ωB97M-V//r2SCAN+rVV10 with a CCSD(T) cluster correction run on non-crystalline SiO2 with 4.1 surface OH per nm², reaction O-H* + SiH3(NSi2H6) → O-SiH3* + disilazane (first ligand exchange), 1.45 nm² slab cell (remark: r2SCAN+rVV10 missed its lab check on barriers; one patch of a glass that a learned potential made) finished: activation barrier (from the adsorbed state) = 0.74 eV, transition-state energy (relative to the separated reactants) = 0.03 eV, reverse barrier (from the adsorbed products) = 1.11 eV, overall barrier (largest rise from any state to a later one, desorption included) = 0.74 eV
r2SCAN run on gold (remark: not checked against measurements) finished: share of the Fermi surface area (open sheets) = 100 %
ωB97M-V without VV10//ωB97X-D3(BJ) run on gaseous PtBr(CO)2, name: bromodicarbonylplatinum finished: dipole moment = 3.27 D
PBEsol + harmonic transition-state theory on rescaled r2SCAN geometries and vibrations run on titanium monosilicide (Pnma), migration of the O interstitial, ∥ [010] (fastest axis), P_H2O = P_H2 = 1 bar, dilute behavior assumed, formation of compound phases excluded (remark: not checked against measurements) finished: log10 of the permeability in atoms/(m s) (100 °C) = -5.2, log10 of the permeability in atoms/(m s) (400 °C) = 6.0, log10 of the permeability in atoms/(m s) (800 °C) = 11.4
LAK on r2SCAN geometries run on amorphous 3:1:1 indium-gallium-zinc oxide, O atom (bonded to 2 In, 1 Ga and 1 Zn at 1.85 to 2.25 Å), quenched sample no. 2, free of defects (remark: such values missed their lab check; a learned potential made the glass) finished: quadrupole coupling C_Q of ¹⁷O = 2.88 MHz
PBE0-D3(BJ)//ωB97X-D3(BJ) run on O⁺ fragment ion production via e⁻ + CoOF → CoF + O⁺ + 2e⁻ in the gas phase (remark: not checked against measurements; a ground state's spin is unsure) finished: thermochemical threshold energy at 0 K = 18.21 eV
PBEsol ΔSCF on HSE06 geometries run on HfO2/SiO2 on Si(001), Si atom (bonded to 3 Si at 2.39 to 2.44 Å; 0.0 Å from the defect's centre; 0.2 Å into the Si from the Si/SiO2 interface at the channel's upper face) at a Si dangling bond (backed by three Si) (charge -1; 0.2 Å into the Si from the Si/SiO2 interface at the channel's upper face) in a stack (remark: atoms' shifts narrowly missed their lab check; one small model of the interface; the frozen core made Si's shifts 12% too large in test molecules) finished: core-level Si 2p binding-energy shift (relative to the mean line inside the Si without the defect) = -1.04 eV, initial-state part of the Si 2p shift (relative to the mean line inside the Si without the defect) = -1.00 eV, final-state (screening) part of the Si 2p shift (relative to the mean line inside the Si without the defect) = -0.04 eV
PBEsol run on tetragonal P42/nmc ZrO2 with Gd substituting 18.8% of the cation sites and charge-compensating vacancies on 4.69% of the O sites, zero stress, one Zr26Gd6O61 special quasirandom structure (SQS) (remark: the same calculation in r2SCAN+rVV10 missed its lab check; the polar phase is strongly distorted; a more distorted form of the stress-free polar phase is lower; nearer to cubic than to tetragonal) finished: energy relative to the polar Pca21 phase = -69.1 meV per formula unit
rev-vdW-DF2 run on TiF4 adsorbed on a bare NiSi(010) slab, Pnma convention with the shortest lattice constant along b, adsorbed as the whole molecule, 0.89 per square nanometre (remark: may include a relaxation of the slab itself; partly dissociated, with a bond stretched by over 18%; the thin slab distorts; the surface is metastable, as it has a lower form) finished: shortest bond from adsorbate Ti to surface Si = 2.55 Å
PBEsol on HSE06 geometries run on diamond cubic Si (Fd-3m), Au on Si's site next to interstitial F, charge 0, spin 1, about Cs symmetry, nucleus: Au with 5 Si at 2.41 to 2.96 Å and 1 F at 2.50 Å, part of the defect, 2.41 Å from the atom with the most spin (remark: transition-metal guests' couplings missed their lab check; the ground state is unsure; the orbital term is left out, and may be large) finished: isotropic ¹⁹⁷Au hyperfine coupling a = -26.5 MHz, axial ¹⁹⁷Au hyperfine coupling b (A∥ = a + 2b) = -6.31 MHz
r2SCAN run on β-silicon nitride, Rh in an interstitial position (Rh(i)), total magnetic moment 0 μB for q = -1 and 1 μB for q = -2 (remark: one charge is never the lowest (negative U); such values missed their lab check) finished: relaxation energy (charge -1, from the geometry of charge -2) = 0.96 eV, Huang Rhys factor (charge -1, from the geometry of charge -2) = 21, effective phonon energy (charge -1, along the -1/-2 configuration coordinate) = 38 meV, effective phonon energy (charge -2, along the -1/-2 configuration coordinate) = 40 meV, emission width at 0 K (hole capture at charge -2) = 0.55 eV
LC-ωPBE run on N dangling bond (backed by three Ga) near the interface of Al2SiO5 on GaN(0001), 1.1 Å into the GaN from interface 2, the N face, (000-1), of GaN against Al2SiO5, total charge 0, reaction: among the atoms of N• + H2, a step that breaks N-H and forms N-H (remark: one path at one site in one model; the dangling bond's spin starts on another atom; not checked against measurements) finished: reaction energy (final less initial state) = 0.00 eV
r2SCAN with HSE06 band edges run on GeSi3 (P-4m2), Al-for-Si substitution (AlSi), ordered alloy, Wyckoff position 2g with 2 Si and 2 Ge neighbors at an average distance of 2.38 Å, chemical potentials of the pure elements (remark: not checked against measurements) finished: formation energy with Fermi level in mid gap = 0.56 eV, most stable charge with Fermi level in mid gap = -1 e
HSE06 on r2SCAN geometries run on amorphous 2:2:1 indium-gallium-zinc oxide, O atom (bonded to 2 In and 1 Ga at 1.91 to 2.10 Å), quenched sample no. 7, free of defects (remark: such values missed their lab check; a learned potential made the glass) finished: quadrupole coupling C_Q of ¹⁷O = 5.33 MHz
RPBE run on L12 Al3Sc(111) / 7 atomic planes of Ti-terminated rock-salt TiN(111) / L12 Al3Sc(111) junction, bottom electrode first and aligned with the top one, 1:4:1 matched surface cells, up to 2.3% strain, close-packed rows parallel (remark: the same calculation in r2SCAN missed its lab check; an idealized interface) finished: work of adhesion (between the TiN and the upper Al3Sc) = 3.39 J/m²
r2SCAN on r2SCAN+rVV10 geometries run on bare Ru(0001) surface, C atom (in C12H10Mo; bonded to H, 2 C and Mo, and to Ru of the surface) of reacted Mo(C6H6)2 (split into C12H10Mo (on Ru) and 2 × H (on Ru)), adsorption density 0.99 nm⁻² (remark: other products may be lower) finished: Bader charge of C (ground state) = -0.22 e, Bader charge of C (with the core hole, counting its charge) = -1.25 e, adsorbate's gain of Bader electrons with the core hole (which overstates the charge transfer) = 0.83
ωB97M-V/SMD//B3LYP-D4 with no outer waters run on [Ni(N2H4)(H2O)5]²⁺ in aqueous solution, octahedral, triplet, ligand bound by 1 amine N; ligand, in any protonation state: hydrazine finished: HOMO energy = -10.035 eV, LUMO energy (may be a diffuse state) = 0.439 eV, continuum solvation energy = -874.0 kJ/mol, dipole moment (about the center of mass) = 2.45 D
PBEsol run on Σ35 (513)[11-2] symmetric tilt grain boundary in CsCl-type NiAl (remark: not checked against measurements) finished: grain boundary energy = 1.228 J/m²
r2SCAN+rVV10//rev-vdW-DF2 run on elementary step *CNH → *CN + *H on tetragonal-phase MoSi2(110) with mixed Mo/Si termination (remark: not checked against measurements) finished: reaction energy (each species adsorbed separately) = 0.38 eV
HSE06 run on IGZO (P2/m), N-for-O substitution (NO), ordered cation distribution, stable (not metastable) configuration for each charge state (remark: the supercell may bias an open shell's anisotropy; not checked against measurements) finished: change in formation energy at a hydrostatic volume change of -1.5% (charge 0) = 40 meV, change in formation energy at a hydrostatic volume change of +1.5% (charge 0) = -41 meV, change in formation energy at -2% biaxial strain in the (001) plane (charge 0) = 8 meV, change in formation energy at +2% biaxial strain in the (001) plane (charge 0) = 29 meV, change in formation energy at -1% strain under uniaxial stress along [100] (charge 0) = -5 meV, change in formation energy at +1% strain under uniaxial stress along [100] (charge 0) = 7 meV
r2SCAN+rVV10 run on atomic Cl adsorbed on TiN(111), with a full layer of NH in the places of the next N, 1.08/nm² coverage (remark: not checked against measurements; an idealized termination) finished: adsorption energy (negative if bound) = -3.00 eV, adsorption energy (against half a free Cl2 molecule) = -1.70 eV
rev-vdW-DF2 run on the reaction RhCp(CO)* → Rh(Cp)* + CO* on Rh(111) finished: Rh-C distance in the transition state (breaking bond) = 2.68 Å, magnitude of the transition state's imaginary frequency (rigid slab) = 59 cm-1, net Bader charge on the adsorbate in the transition state = 0.12 e, zero-point correction to the forward barrier = 0.07 eV
rev-vdW-DF2 on r2SCAN+rVV10 geometries run on one Ti atom on free-standing monolayer 1T-ZrS2 with two S vacancies, one in each face and as close as they can be (remark: the same calculation in r2SCAN+rVV10 missed its lab check; includes a lasting relaxation of the sheet; the empty opening is metastable) finished: binding energy (at its deepest site, against the free atom, positive if bound) = 5.30 eV, energy relative to the free atom (at the transition state for passing through) = -3.65 eV, energy relative to an adatom on the pristine sheet (at its deepest site) = -0.13 eV, energy relative to an adatom on the pristine sheet (at the transition state for passing through) = 1.52 eV
r2SCAN+rVV10 run on amorphous HfO2 with 6.7 OH per nm², after replacing 3.3 OH per nm² by Br, 1.20 nm² cell (remark: a rebuilt layer, which a real surface needn't reach; one patch of a glass that a learned potential made) finished: highest occupied level of the slab (relative to vacuum) = -6.96 eV, lowest unoccupied level of the slab (relative to vacuum) = -3.02 eV
HSE06 run on Ga vacancy with added 3 H near the interface of amorphous Al2O3 on amorphous InGa3Zn2O8, 2.2 Å into the a-InGa3Zn2O8 from interface 1 (remark: one site in one model; includes a wider rearrangement of the stack; not checked against measurements) finished: binding energy (positive if bound) relative to 3 free H atoms (charge +2 before and after) = 13.75 eV, binding energy (positive if bound) relative to 3 free H atoms (charge +1 before and after) = 12.72 eV, binding energy (positive if bound) relative to 3 free H atoms (charge 0 before and after) = 13.24 eV, binding energy (positive if bound) relative to 3 free H atoms (Fermi level at the VBM of amorphous InGa3Zn2O8) = 14.82 eV, binding energy (positive if bound) relative to 3 free H atoms (Fermi level at mid-gap of amorphous InGa3Zn2O8) = 13.24 eV
HSE06 run on defect complex of Cu_Ga and H near the interface of amorphous Al2O3 on amorphous InGaZnO4, 1.9 Å into the a-InGaZnO4 from interface 1 (remark: one site in one model; the glass itself may hold the carrier; includes a wider rearrangement of the stack; its depth differs with its charge; this method missed its lab check) finished: transition level above valence band of amorphous InGaZnO4 (+3/0) = 0.94 eV
HSE06 run on substitutional N at the O site in a-InGaZnO with In:Ga:Zn = 3:2:1, oxygen position formerly bound to gallium (1.82 Å), zinc (1.88 Å) and indium (2.14 Å) (remark: a learned potential made the glass; not checked against measurements, and a related check on crystals missed; a single hole may be bound too weakly; one site in one model) finished: transition level below conduction band (+1/0) = -0.10 eV, transition level below conduction band (0/-1) = 0.05 eV, transition level above valence band (+1/0) = 2.52 eV, transition level above valence band (0/-1) = 2.37 eV
RPBE on rescaled r2SCAN geometries run on molybdenum (Im-3m), Ti_Mo-C_i pair, 108-site cell, d_pair = 3.52 Å, 2 host neighbors in common, CN(C–Mo) = 6 (remark: not checked against measurements; the interaction reaches far, so further shells and periodic images may matter) finished: binding energy (positive if they attract) = 0.070 eV
rev-vdW-DF2//r2SCAN+rVV10 run on fluorinated wurtzite ZnO(10-10) with 11.9 F/nm², reaction Zn* + 2 F* + 2 SiCl4(g) → Zn vacancy + ZnCl2(g) + 2 SiFCl3(g) at a top Zn atom (originally bonded to 4 F and 1 O), lateral cell area of 1.34 nm² (remark: r2SCAN+rVV10 missed its lab check on which materials etch; the surface is metastable, as it has a lower form) finished: overall reaction energy per atom removed = 0.04 eV
DD-RSH-CAM run on hexagonal germanium dioxide, P-for-O substitution (PO) (remark: a further charge may be stable; this method missed its lab check) finished: highest stable charge = 5 e, lowest stable charge = -1 e
scalar-relativistic ωB97M-V run on C + Ni system (two neutral atoms in free space), lowest state found, E(AB) − E(A) − E(B) (remark: not checked against measurements) finished: interaction energy (0.35 Å apart) = 946.1 eV, interaction energy (0.4 Å apart) = 677.1 eV, interaction energy (0.45 Å apart) = 489.4 eV, interaction energy (0.5 Å apart) = 352.8 eV, interaction energy (0.6 Å apart) = 180.3 eV, interaction energy (0.7 Å apart) = 94.36 eV
HSE06+rVV10 on r2SCAN+rVV10 geometries run on one tantalum atom on an unsupported 1H-MoS2 monolayer with two neighbouring sulfur vacancies on the upper side (remark: the same calculation in r2SCAN+rVV10 missed its lab check) finished: energy relative to the free atom (at the transition state for passing through) = -4.40 eV, energy relative to an adatom on the pristine sheet (at the transition state for passing through) = -1.48 eV